DFT results

According to PBEsol ΔSCF on r²SCAN+rVV10 geometries, a C atom (bonded to H and 2 C; C-C 1.37 to 1.44 Å) of intact adsorbed pyrrole on dried amorphous SiO2, with strained, exposed Si and 1.4 free OH per nm² (coverage 0.69 per nm²) (remark: its lab check passed, but had no case like this; one small patch, and a learned potential made the glass; the surface is metastable, as it has a lower form; less sure, as electrons probably drifted into a level that the hole pulls down) has an EB(C 1s) (adsorbate-free surface E_vac = 0, calibrated to one experimental line) of 291.56 eV.
At the r²SCAN ΔSCF on r²SCAN+rVV10 geometries level, a C atom (in CH3Zn; bonded to 3 H and Zn) of reacted ZnMe2 (split into CH3Zn (on O) and CH3 (on In)) on bare amorphous InGaZnO4 (coverage 0.86 per nm²) (remark: its lab check passed, but had no case like this; one small patch, and a learned potential made the glass; other products may be lower) shows an EB(C 1s) (adsorbate-free surface E_vac = 0, calibrated to one experimental line) of 288.81 eV.
According to r²SCAN ΔSCF on r²SCAN+rVV10 geometries, a C atom (in C4H10Al; bonded to 2 H, C and Al; one of 2 alike) of reacted AlEt3 (split into C4H10Al (on Si) and C2H5 (on Si)) on p(2×2) asymmetric-dimer reconstruction of clean Si(100) (surface concentration Γ = 0.85 nm⁻²) (remark: its lab check passed, but had no case like this; other products may be lower) has an EB(C 1s) (adsorbate-free surface E_vac = 0, calibrated to one experimental line) of 288.12 eV.
At the r²SCAN ΔSCF on r²SCAN+rVV10 geometries level, a C atom (in C12H31N4W; bonded to 3 H and N; 0.6 Å above the adsorbate-free surface's top heavy atom; one of 3 alike) of reacted W(NtBu)2(NMe2)2 (turned into C12H31N4W (with H from the slab, on O)) on amorphous Al2O3 with 7.2 OH per nm² (coverage 0.45 per nm²) (remark: its lab check passed, but had no case like this; one small patch, and a learned potential made the glass; the surface is metastable, as it has a lower form; other products may be lower) shows an EB(C 1s) (adsorbate-free surface E_vac = 0, calibrated to one experimental line) of 290.61 eV.
According to PBEsol ΔSCF on r²SCAN+rVV10 geometries, a C atom (in C2H3O2; bonded to 2 O and C, and to La of the surface) of reacted acetic acid (split into C2H3O2 (on La) and H (on O)) on pristine hexagonal La₂O₃(0001) (surface concentration Γ = 0.83 nm⁻²) (remark: its lab check passed, but had no case like this; other products may be lower; a little less sure, as it converged slowly) has an EB(C 1s) (adsorbate-free surface E_vac = 0, calibrated to one experimental line) of 293.11 eV.
At the RPBE ΔSCF on r²SCAN+rVV10 geometries level, a C atom (in C2H4O; bonded to 3 H and C, and to W of the surface) of reacted acetic acid (split into C2H4O (on W) and O (on W)) on bare W(110) (coverage 0.88 per nm²) (remark: its lab check passed, but had no case like this; other products may be lower) shows an EB(C 1s) (EF = 0, calibrated to one experimental line) of 284.87 eV.
According to r²SCAN ΔSCF on r²SCAN+rVV10 geometries, a C atom (in C3H7O; bonded to H, O and 2 C) of reacted acetone (turned into C3H7O (with H from the slab, on Ru)) on Ru(0001)-(1×1)-H with H in all fcc hollows (surface concentration Γ = 0.99 nm⁻²) (remark: other products may be lower) has an EB(C 1s) (EF = 0, calibrated to one experimental line) of 286.12 eV.
According to PBEsol ΔSCF on r²SCAN+rVV10 geometries, a C atom (bonded to 2 N, and to 3 Mo of the surface) of intact adsorbed 1,3-dimethylimidazol-2-ylidene on clean (110) surface of molybdenum (surface concentration Γ = 0.89 nm⁻²) (remark: its lab check passed, but had no case like this) has an EB(C 1s) (EF = 0, calibrated to one experimental line) of 285.04 eV.
According to PBEsol ΔSCF on r²SCAN+rVV10 geometries, a C atom (in C6H18N3Sn; bonded to 3 H and N; one of 6 alike) of the adsorbed product of the step N-H* + Sn(NMe2)4 → N-Sn(NMe2)3* + HNMe2 on Si₃N₄(0001) (β phase, NH₂: 6.0 nm⁻², NH: 6.0 nm⁻²) (surface concentration Γ = 0.67 nm⁻²) (remark: its lab check passed, but had no case like this; the product may have lower forms) has an EB(C 1s) (adsorbate-free surface E_vac = 0, calibrated to one experimental line) of 289.96 eV.
According to HSE06 ΔSCF on r²SCAN+rVV10 geometries, a C atom (bonded to 3 H and N; one of 3 alike) of intact adsorbed NMe3 on non-crystalline HfO₂ carrying 6.7 OH per nm² of surface (surface concentration Γ = 0.84 nm⁻²) (remark: its lab check passed, but had no case like this; one small patch, and a learned potential made the glass) has an EB(C 1s) (adsorbate-free surface E_vac = 0, calibrated to one experimental line) of 290.41 eV.
At the RPBE ΔSCF on r²SCAN+rVV10 geometries level, a C atom (bonded to 3 F and C; one of 2 alike) of intact adsorbed hexafluoroacetylacetone (enol) on bare TiN (100) substrate (surface concentration Γ = 0.86 nm⁻²) (remark: its lab check passed, but had no case like this; at best metastable, as a reacted form is lower) shows an EB(C 1s) (EF = 0, calibrated to one experimental line) of 291.84 eV.
At the PBEsol ΔSCF on r²SCAN+rVV10 geometries level, a C atom (in CH3; bonded to 3 H, and to Ge of the surface) of reacted GaMe3 (split into C2H6Ga (on Ge) and CH3 (on Ge)) on bare Ge(100), with buckled dimers (p(2×2)) (coverage 0.78 per nm²) (remark: its lab check passed, but had no case like this; other products may be lower) shows an EB(C 1s) (adsorbate-free surface E_vac = 0, calibrated to one experimental line) of 288.60 eV.
At the r²SCAN ΔSCF on r²SCAN+rVV10 geometries level, a C atom (bonded to 3 H and Pt; C-Pt 2.05 Å; one of 2 alike) of intact adsorbed Pt(MeCp)Me3 on bare Pnma-NiSi(010) (shortest cell edge along b) (surface concentration Γ = 0.89 nm⁻²) (remark: its lab check passed, but had no case like this; the thin slab distorts; the surface is metastable, as it has a lower form; partly dissociated, with a bond stretched by over 18%; at best metastable, as a reacted form is lower) shows an EB(C 1s) (EF = 0, calibrated to one experimental line) of 283.95 eV.
At the RPBE ΔSCF on r²SCAN+rVV10 geometries level, a C atom (bonded to 3 H and C) of intact adsorbed EtOH on Ir(111), with a quarter layer of O in fcc hollows (2×2) (coverage 0.98 per nm²) shows an EB(C 1s) (EF = 0, calibrated to one experimental line) of 284.50 eV.
According to PBEsol ΔSCF on r²SCAN+rVV10 geometries, a C atom (bonded to 3 H and C; one of 2 alike) of intact adsorbed iPrOH on bare RuAl (110) substrate (surface concentration Γ = 1.00 nm⁻²) (remark: its lab check passed, but had no case like this) has an EB(C 1s) (EF = 0, calibrated to one experimental line) of 284.74 eV.